First-principles data

crystal & case & theory & result \\
\hline
gaseous C3F6⁺ & doublet, cation of: hexafluoropropene & ωB97X-D3(BJ) & lowest Hirshfeld spin population on one C atom 0.02; highest Hirshfeld spin population on one C atom 0.40 \\
gaseous CF3C≡CF⁺ & doublet, cation of: tetrafluoropropyne & ωB97X-D3(BJ) & lowest Hirshfeld spin population on one C atom 0.01; highest Hirshfeld spin population on one C atom 0.48 \\
gaseous C2Cl4⁻ & doublet, anion of: tetrachloroethylene & ωB97X-D3(BJ) & lowest Hirshfeld spin population on one C atom 0.03; highest Hirshfeld spin population on one C atom 0.46 \\
gaseous c-C5F10⁺ & doublet, cation of: decafluorocyclopentane & ωB97X-D3(BJ) & lowest Hirshfeld spin population on one C atom 0.00; highest Hirshfeld spin population on one C atom 0.24 \\
gaseous C2F3I⁺ & doublet, cation of: trifluoroiodoethylene & ωB97X-D3(BJ) & lowest Hirshfeld spin population on one C atom 0.22; highest Hirshfeld spin population on one C atom 0.27; Hirshfeld spin population on the I atom 0.30 \\